Calculated properties

crystal & system & theory & highest occupied level of the slab (before the step, relative to vacuum) [eV] & lowest unoccupied level of the slab (before the step, relative to vacuum) [eV] & highest occupied level of the slab (after the step, with any gaseous product gone, relative to vacuum) [eV] & lowest unoccupied level of the slab (after the step, with any gaseous product gone, relative to vacuum) [eV] \\
\hline
α-cristobalite SiO2(101) with 4.9 single silanols per nm² & etch step (*O)3Si(NH2) + H2O(g) → (*O)3Si(OH) + NH3(g) (H2O replacing NH2), 1.63 nm² cell & r²SCAN+rVV10 & -7.45 & -1.41 & -8.06 & -1.52 \\